Simulation summary

* InB2AlN4 [P3m1]: PBE hole eff. mass (directional harmonic avg.) 0.694 m₀